{"compound": "orthorhombic CuTaS3", "space_group": "Pnma", "system": "uniaxially strained by -0.75% along [001]", "method": "GLLB-SC", "me* [m_e]": 0.93}
{"compound": "B2 potassium iodide", "system": "biaxially strained by +2.4% in the (110) plane, cell otherwise fixed", "method": "LDA", "me* [m_e]": 0.28, "experiment": "unstrained KI (rock salt, Fm-3m): electron mass 0.54 m_e (polaron mass)"}
{"compound": "CaAl2HfO6", "space_group": "P4/mmm", "method": "PBEsol", "me* [m_e]": 0.55}
{"compound": "monoclinic Mo4SeTe7", "space_group": "Pm", "system": "(001) in-plane biaxial strain of -2.4%", "method": "SCAN", "remark": "doubtful", "me* [m_e]": 0.43}
{"compound": "orthorhombic K2AgVTe4", "space_group": "Fddd", "method": "PBE", "me* [m_e]": 1.52}
{"compound": "ScBiAl2O6", "space_group": "R3", "system": "+3% biaxial strain in the (0001) plane, other dimensions held", "method": "r2SCAN", "me* [m_e]": 0.65}
{"compound": "cubic perovskite barium titanium oxide", "method": "PBEsol", "me* [m_e]": 0.56, "experiment": "BaTiO3 (P4mm): electron mass 6.5 m_e"}
{"compound": "orthorhombic Li2CdSnS4", "space_group": "Pmn2_1", "system": "(010) in-plane biaxial strain of -1.5%", "method": "PBE", "me* [m_e]": 0.28}
{"compound": "trigonal Sn3N4 (tin(IV) nitride)", "space_group": "P31c", "method": "PBE+D3", "me* [m_e]": 0.10}
{"compound": "SnSSe", "system": "sheet", "method": "PBE", "me* [m_e]": 0.35}
{"compound": "Mo2SSe3", "space_group": "P3m1", "system": "+3.6% uniaxial strain along [0001], other dimensions held", "method": "LDA", "me* [m_e]": 0.71}
{"compound": "rhombohedral LaYAl2O6", "space_group": "R32", "method": "SCAN", "me* [m_e]": 1.24}